Calculated properties

| Compound | Space group | Functional | Result |
|---|---|---|---|
| Sr2PaVS6 | P21/c | r²SCAN | sizes of spin moments (with spin-orbit coupling, V) 1.70 μB; net spin moment (with spin-orbit coupling) 2.00 μB per formula unit |
| Sr3Cu2TaO9 | P-3m1 | r²SCAN | sizes of spin moments (with spin-orbit coupling, Cu) 0.43 μB |
| NiPdPtZn | I-4m2 | r²SCAN | sizes of spin moments (with spin-orbit coupling, Ni) 0.97 μB; sizes of spin moments (with spin-orbit coupling, Pd) 0.17 μB; sizes of spin moments (with spin-orbit coupling, Pt) 0.21 μB; net spin moment (with spin-orbit coupling) 1.26 μB per formula unit |
| Yb2SnTaO6 | C2/m | r²SCAN | sizes of spin moments (with spin-orbit coupling, Yb) 0.39 μB; net spin moment (with spin-orbit coupling) 0.76 μB per formula unit |
| Cs2CmCl8 | C2/m | r2SCAN+rVV10 | sizes of spin moments (with spin-orbit coupling, Cm) 6.12 μB; net spin moment (with spin-orbit coupling) 5.86 μB per formula unit |
| Gd3PuB24 | P4/mmm | r²SCAN | sizes of spin moments (with spin-orbit coupling, Gd) 6.95 μB; sizes of spin moments (with spin-orbit coupling, Pu) 4.89 μB; net spin moment (with spin-orbit coupling) 0.14 μB per formula unit |
| MnNi6Sb | P-6m2 | r²SCAN | sizes of spin moments (with spin-orbit coupling, Mn) 3.79 μB; sizes of spin moments (with spin-orbit coupling, Ni) 0.51 μB; net spin moment (with spin-orbit coupling) 6.59 μB per formula unit |
| TiRhPt6 | P4/mmm | r²SCAN | sizes of spin moments (with spin-orbit coupling, Rh) 0.52 μB |
| K3CeU2Te6 | C2/m | r2SCAN+rVV10 | sizes of spin moments (with spin-orbit coupling, Ce) 1.07 μB; sizes of spin moments (with spin-orbit coupling, U) 2.64 μB |
| TaMoO5 | C2/c | r2SCAN+U | sizes of spin moments (with spin-orbit coupling, Mo) 0.54 μB; net spin moment (with spin-orbit coupling) 1.00 μB per formula unit |
| Ta2Mn3Fe | P63/mmc | r²SCAN | sizes of spin moments (with spin-orbit coupling, Ta) 0.20 μB; sizes of spin moments (with spin-orbit coupling, Mn) 2.24 μB; sizes of spin moments (with spin-orbit coupling, Fe) 2.05 μB |
| BiMnO4 | I41md | r2SCAN+U | sizes of spin moments (with spin-orbit coupling, Mn) 3.36 μB; net spin moment (with spin-orbit coupling) 3.89 μB per formula unit |